{"compound": "clean (100) surface of TiN", "system": "reaction [C6H5N]H* + Mn(iPr-amd)2 → [C6H5N]Mn(iPr-amd)* + HiPr-amd (Mn(iPr-amd)2 = bis(N,N'-diisopropylacetamidinato)manganese) at a full inhibitor layer of aniline (bound by aniline → C6H6N* + ½ H2; 4.5 per nm²), supercell area of 1.78 nm²", "method": "rev-vdW-DF2//r²SCAN+rVV10", "remark": "not checked against measurements; a structure isn't fully relaxed; from a constrained structure, not a true saddle", "apparent barrier (transition state vs. separated reactants) [eV]": 4.85, "activation barrier relative to the adsorbed state [eV]": 5.48}
{"compound": "Ru(0001), with a quarter layer of O in hcp hollows (2×2)", "system": "reaction Ru(EtCp)2 → C14H17Ru* + H* (by C-H scission, with the H going to the surface's O; Ru(EtCp)2 = bis(ethylcyclopentadienyl)ruthenium) at a full inhibitor layer of butanethiol (bound by BuSH → C4H9S* + ½ H2; 5.7 per nm²), 1.76 nm² cell", "method": "optB88-vdW//r²SCAN+rVV10", "remark": "not checked against measurements; from a constrained structure, not a true saddle; the inhibitors move aside, over an unknown barrier", "apparent barrier (transition state vs. separated reactants) [eV]": 4.45, "activation barrier relative to the adsorbed state [eV]": 5.11, "inhibitor-induced shift in transition-state energy (inhibited minus uninhibited surface, each at its best site) [eV]": 5.17}
{"compound": "HfO2 (amorphous, 6.7 OH/nm²) with the adsorbate from O-H* + Ru(PhEt)(Et-chd) → O-Ru(PhEt)(Et-chd·H)*", "system": "reaction Ru(PhEt)(Et-chd·H)* + H2 → Ru(Et-chd·H)(H2)* + PhEt (with further changes of bonds), supercell area of 1.19 nm²", "method": "optB88-vdW//r²SCAN+rVV10", "remark": "not checked against measurements; a lower path may exist; one patch of a glass that a learned potential made; the precursor's own reaction is doubtful; the saddle covers only part of the step", "activation barrier relative to the adsorbed state [eV]": 1.22, "apparent barrier (transition state vs. separated reactants) [eV]": 1.03}
{"compound": "amorphous SiO2 surface bearing 4.1 OH groups per nm²", "system": "reaction O-H* + Mo(MeCp)(CO)2(NO) → O-Mo(CO)2(NO)* + MeCpH (Mo(MeCp)(CO)2(NO) = dicarbonyl(methylcyclopentadienyl)(nitrosyl)molybdenum) at a full inhibitor layer of acetic acid (bound by AcOH + OH* → C2H3O2* + H2O; 3.4 per nm²), 1.45 nm² slab cell, gas phase at 10 Pa", "method": "transition-state theory on HSE06-D3(BJ)//r²SCAN+rVV10", "remark": "not checked against measurements; one patch of a glass that a learned potential made; the slab has a lower form; with estimated vibrations", "log10(k/s⁻¹) from the adsorbed state at 250 °C": -13.1}